{"compound": "Cu2O", "space_group": "Pn-3m", "system": "Zn on Cu's site next to interstitial H, charge 0, atom: Zn with 1 H at 1.62 Å and 2 O at 1.91 to 1.95 Å, part of the defect", "method": "r2SCAN ΔSCF", "remark": "such values missed their lab check, which had only other elements", "initial-state Zn 2p binding-energy shift with respect to the Zn_Cu defect with charge +1 [eV]": -1.31}